Computed values

hybrid DFT (HSE06) predicts that Ge on P's site in zinc-blende BP [F-43m] (charge -1) has a distance from Ge to B (the 4 nearest B) of 2.04 Å and a stretching force constant between Ge and B (the 4 nearest B) of 10.4 eV/Å².